Simulation summary

compound; case; method; remark; result
methylated amorphous SiO2 (a model of SiOCH), with 2.8 Si-CH3 and 1.4 OH per nm²; MoO2Br2 adsorbed, 1.45 nm² cell; transition-state theory on optB88-vdW//r2SCAN+rVV10; "not checked against measurements; one patch of a glass that a learned potential made; the slab may have a lower form"; "activation energy of non-dissociative desorption at 250 °C (Arrhenius) 0.74 eV; log10(k_des/s⁻¹) for molecular desorption at 150 °C 8.6; log10(k_des/s⁻¹) for molecular desorption at 250 °C 10.3; log10(k_des/s⁻¹) for molecular desorption at 350 °C 11.4; log10(k_des/s⁻¹) for molecular desorption at 450 °C 12.2"
cyclo[CH(O)CHCHCHCHCH]* + O* → cyclo[CCH(O)CHCHCHCH]* + OH* on Ru(10-11); -; harmonic transition-state theory on RPBE//rev-vdW-DF2; -; "common logarithm of the rate constant of the forward reaction in s⁻¹ per site, at 200 °C and unit coverages -3.4; common logarithm of the rate constant of the forward reaction in s⁻¹ per site, at 300 °C and unit coverages -0.5; common logarithm of the rate constant of the forward reaction in s⁻¹ per site, at 400 °C and unit coverages 1.5; lg(k_rev/s⁻¹) at 300 °C, site-normalised, unit coverages 5.2"